Computed values

| Crystal | Case | Theory | Remark | Result |
|---|---|---|---|---|
| aminated monoclinic HfO2(001), with 3.8 bridging NH2 and 3.8 bridging OH per nm² | band of the symmetric N-H stretch of NH2 bonded to two Hf (4 modes per cell), A_cell = 1.1 nm² | rev-vdW-DF2 | not checked against measurements | infrared intensity (per cell, field normal to the surface) 5.5 km/mol |
| otherwise clean Si(001)-2×1 | band of the bend of SiH bonded to three Si (2 modes per cell) at the reacting site before the step Cl* + H* → HCl(g) (at the two atoms of one dimer (Si-Cl and Si-H)), 2.4 nm² cell | GGA-PBEsol | not checked against measurements; rough, from few k-points | infrared intensity (per cell, summed over both in-plane directions) 770 km/mol |
| α-cristobalite SiO2(101) surface with 4.9 single silanol groups per nm² | band of the umbrella of CH3 bonded to O (2 modes per cell) at the reacting site after the step O-H* + SiPh(OMe)3 → O-SiPh(OMe)2* + MeOH, A_cell = 1.6 nm² | GGA-PBEsol | not checked against measurements; the product may have lower forms; rough, from few k-points | infrared intensity (per cell, summed over both in-plane directions) 5.1 km/mol |
| β-Si3N4(0001) (NH2: 6.0 nm⁻², NH: 6.0 nm⁻²) | band of the bend of NH bonded to two Si (one mode per cell) at the reacting site after the step N-MoF5* + N2H4 → N-MoF4(NHNH2)* + HF (earlier: MoF6 binds at N-H and loses F as HF; one surface proton had also moved), A_cell = 1.5 nm² | GGA-PBEsol | not checked against measurements; the product may have lower forms; rough, from few k-points | infrared intensity (per cell, summed over both in-plane directions) 250 km/mol |